Simulation summary

Ga4SbN3 (P-43m, cubic) by PET-OMAD-S (machine-learned potential) → V/N 15.0 Å³/atom
VInO3 (R3c, rhombohedral) by CHGNet 0.3.0 (machine-learned potential) (remark: without LO-TO splitting) → highest Γ-point phonon frequency 555 cm⁻¹
CaCu5-type LaCu5 by PBEsol → mean nearest-neighbor separation 2.581 Å, unit cell dimension a 5.099 Å, unit-cell parameter c 4.063 Å, average Cu-site bond length (first coordination sphere) 2.522 Å [measured: a = 5.169 Å (CaCu5 type)]
CaSO4 (F-43m, cubic), +1% strain applied along the [111] axis by r2SCAN → strain energy 0.187 meV/atom, longitudinal stress in uniaxial tension (+) or compression (−) 0.259 GPa
ordered FeS0.75Te0.25 (P4mm, tetragonal) by LDA (remark: doubtful: it includes the strain energy of another functional's geometry) → ΔHf -0.55 eV atom⁻¹
AgTlSe2 (I-42d) by PET-OMat-S (machine-learned potential) → incompressibility 40 GPa
LaAgOSe (I41md, tetragonal), at 6 GPa by PBEsol → calculated min. direct gap 1.038 eV
ordered Cd0.5Hg0.5S0.5Se0.5 (R3m, rhombohedral), +0.8% strain applied along the [0001] axis by PBEsol → strain energy 0.334 meV/atom, longitudinal stress in uniaxial tension (+) or compression (−) 0.502 GPa
K2OsI5Br (I4mm, tetragonal) by PBE → magnetic moment per atom 0.22 μB per atom
BeZnS2 (P-6m2, hexagonal) by PBEsol → ρ 3.295 g cm⁻³, mean nearest-neighbor separation 2.172 Å, unit cell dimension a 3.762 Å, unit-cell parameter c 5.695 Å, mean distance between the beryllium site and the 3 closest atoms 2.172 Å
orthorhombic BaCl2 (Pnma, orthorhombic), (100) biaxial strain, ε = -0.75% by PBEsol → calculated min. direct gap 4.826 eV
PbO, sheet, on the lattice of SnO by PBE → mean nearest-neighbor separation 2.299 Å, thickness t measured between outermost atomic centres 2.537 Å, mean distance between the lead site and the 4 closest atoms 2.299 Å